| Formula | System | Method | Remark | Surface excess stress per side of the slab, parallel to the 6.46 Å cell axis (negative if compressive) [N/m] | Surface excess stress per side of the slab, at right angles to the 6.46 Å cell axis (negative if compressive) [N/m] | Excess shear stress per face along the 6.46 Å cell edge (absolute value) [N/m] |
|---|---|---|---|---|---|---|
| freestanding (0001)-oriented film of wurtzite ZnO (P63mc, 6 cation layers thick) | (2×2) surface cell, NH2⁻ on the positive face and H⁺ on the negative face, 3 of each added per 36 Å² | r²SCAN+rVV10 | not checked against measurements; the relaxation didn't fully converge; includes the effect of the field from its faces' net charge | 2.21 | 2.21 | 0.00 |